At the rev-vdW-DF2 level, TiHN* decomposition to TiH* + N* on the mixed N–Ti termination of TiN(100) (remark: the saddle has no imaginary mode on a rigid slab) shows a TS Ti···N distance (bond cleavage) of 3.33 Å, a Q_ads^TS (Bader, net) of -0.42 e and a ΔZPE‡ (forward) of -0.02 eV.